Simulation summary

crystal, symmetry, theory, calculated band gap [eV], experimental value
tetragonal CsSr₅N₁₀, P4/nmm, r2SCAN+rVV10, 0.0, -
monoclinic ordered Bi₂Te₀.₅Se₂.₅, P2/m, r2SCAN+rVV10, 0.7, -
orthorhombic GaVSiO₅, Pnma, hybrid DFT (HSE06), 3.3, -
rhombohedral CeTh₆ZrO₁₆, R3̄m, DD-r2SCANH with spin-orbit coupling, 3.5, -
monoclinic Zn₂Al₂S₅, P2₁, hybrid DFT (HSE06), 4.3, -
triclinic BiSbF₇, P1, hybrid DFT (HSE06), 4.7, -
tetragonal WO₃, P4̄2₁m, hybrid DFT (HSE06), 3.2, WO3 (P21/c): band gap = 2.6 eV
orthorhombic TlHfO(AsO₄), Pna2₁, hybrid DFT (HSE06), 5.1, -
tetragonal La₂Ir, P4₂/mnm, DFT (r2SCAN), 0.0, -
rhombohedral Th₄Ge₃Bi, R3̄m, r2SCAN+rVV10, 0.0, -
orthorhombic Gd₄Bi₂O, Pmmn, r2SCAN+rVV10, 0.0, -
tetragonal K₂CuAlP₂, P4̄m2, hybrid DFT (HSE06), 1.0, -